DFT results

Ba2ZnIn [I4/mmm] was studied in MACE-MPA-0 (machine-learned potential), where its mean atomic volume equals 36.9 Å³/atom. Within rev-vdW-DF2, a (010)-oriented surface of lanthanum aluminum germanide (La3Al4Ge2) [C2/m] (6.5 Å thin film) is found to have a work function φ of 3.95 eV.